r2SCAN predicts that a (11-21) slab of hexagonal Ca3Mg3AlSi2 (space group P-62m, no. 189) has an adsorption energy of intact H2 (r²SCAN) of -0.10 eV.
VASP (PBEsol with hybrid band edges) predicts that GaSe containing 10^18 Cd atoms/cm³, grown at 900 °C and anion richness 0.6 (0 = anion-poor, 1 = anion-rich) has a common logarithm of the number of holes per cubic centimeter of 15.74, an acceptor level EA of 0.177 eV, a log₁₀(solubility/cm⁻³) of 18.65 and a dopant supersaturation of -0.271 eV.
VASP (mBJ) gives 4H-Al3GaN4 with a thickness of 3.2 µm and a doping density of 2 × 10^15 cm^-3 a VBD of 2210 V, a critical electric field strength Ecr of 6.92 MV/cm, a log10(J_tunnel) at VBR of -5.14 A/cm², an electric field F at αe = 10⁴ cm⁻¹ of 6.96 MV/cm and a drift velocity of electrons at the breakdown electric field of 0.562 10⁷ cm/s.
r2SCAN gives Ba2RhAg (space group Amm2) a cell volume per atom of 31.7 Å^3/atom.
r2SCAN gives orthorhombic ZrCoGe (space group Pnma, no. 62) a calculated band gap Eg of 0.00 eV.
Our DFT code (PBEsol) predicts that SiC: 4H-SiC with 3 N added and 1 C removed, structure b4375c has an energy relative to the initial configuration of -1.46 eV.
r2SCAN predicts that a (1 2 1) slab of orthorhombic W2NiB2 (space group Immm, no. 71) (treated as non-magnetic) has a WF of 4.63 eV.
DD-r2SCANH with spin-orbit coupling predicts that trigonal CsAuF6 (space group P3m1, no. 156) has a calculated band gap Eg of 8.12 eV.